First-principles data

Formula, Space group, Case, Functional, Remark, Result
Ti6Nb2Pd3Pt, I4mm, -, GGA-PBEsol, doubtful: the cell and its end members may not have kept one structure, mixing enthalpy with respect to P4/mmm Ti3NbPd2 and P4/mmm Ti3NbPt2 -7.442 meV per atom
Co2Ni2GeSi, P4mm, in the Pd2Ni2GeSi lattice, GGA-PBEsol, without LO-TO splitting, ω_max(Γ) 367 cm-1
KGaH2, Cmcm, -, MACE-MPA-0 (machine-learned potential), -, bulk modulus B 19 GPa
NaCP, Cc, -, GGA-PBEsol, -, average electron effective mass 0.49 m_e
Zr3PtS4Se2Te2, P1, -, rVV10, -, density 5.550 g cm⁻³; mean distance to the closest neighbouring atom 2.574 Å; cell parameter a 6.495 Å; b 7.229 Å; unit-cell edge length c 7.472 Å; average of the 6 shortest interatomic distances from the Zr site 2.705 Å
Al4Pb, I4/m, -, MACE-MPA-0 (machine-learned potential), -, lowest Γ-point phonon frequency excluding acoustic modes (imaginary reported as negative) 86.56 cm-1
VFeCoGa, F-43m, (001)-plane biaxial strain: -0.8%, GGA-PBEsol, -, mean density of states in a window of roughly ±0.2 eV centred on EF 0.810 states/eV per atom; average electron speed at the Fermi level 1.480 10⁵ m/s; spin polarization near EF 79.15 %; largest on-site spin moment 0.554 Bohr magnetons; E(ε) − E(0) 0.559 meV per atom; half-trace of the in-plane stress tensor (compression negative) -0.946 GPa
Cu2HgSiSe4, I-42m, (001)-plane biaxial strain: -1.5%, OFR2, -, V/N 22.0 Å³ per atom